Formula	Symmetry	Case	Functional	Result
FeCl2·2H2O	C2/m	(001) slab, outermost layer Cl, subsurface 2 H	r2SCAN+U+rVV10	directionally averaged tensile surface stress 0.2 N/m
Li23Sr6	Fm-3m	(110) slab, outermost layer a half-occupied layer of Li, subsurface Li11Sr2	r2SCAN	electron work function 2.92 eV